Simulation summary

monoclinic Mg₂MoO₄(SeO₃) (P2₁, no. 4) was studied in DFT (r2SCAN) (remark: signs depend on the cell's orientation), where its ions' part of the Pockels coefficient (r52) equals -0.96 pm/V, its ions' part of the Pockels coefficient (r12) equals -0.59 pm/V, its ions' part of the Pockels coefficient (r32) equals -0.78 pm/V, its ions' part of the Pockels coefficient (r61) equals -0.50 pm/V, its ions' part of the Pockels coefficient (r41) equals -0.60 pm/V and its ions' part of the Pockels coefficient (r63) equals -0.45 pm/V.
Within DFT (r2SCAN), monoclinic Ag₂SiS₃ (Cc, no. 9) (remark: signs depend on the cell's orientation) is found to have an ions' part of the Pockels coefficient (r11) of 3.35 pm/V, an ions' part of the Pockels coefficient (r21) of -1.59 pm/V, an ions' part of the Pockels coefficient (r62) of -0.98 pm/V, an ions' part of the Pockels coefficient (r51) of 1.59 pm/V, an ions' part of the Pockels coefficient (r42) of 0.89 pm/V and an ions' part of the Pockels coefficient (r23) of 0.55 pm/V.